DFT results

Q: What does HSE06 ΔSCF on r2SCAN+rVV10 geometries give for a C atom (in C12H31MoN4; bonded to 3 H and C; C-C 1.53 Å; one of 3 alike) of the adsorbed product of the step O-H* + Mo(NtBu)2(NMe2)2 → O-Mo(NtBu)(NHtBu)(NMe2)2* on SiO<sub>2</sub>(101) (α-cristobalite, single SiOH: 4.9 nm⁻²) (coverage 0.61 × 10¹⁴ cm⁻²) (remark: its lab check passed, but had no case like this; the product may have lower forms)?
A: The C 1s binding energy (referenced to the vacuum level of the adsorbate-free surface, calibrated to one measured line) is 290.03 eV.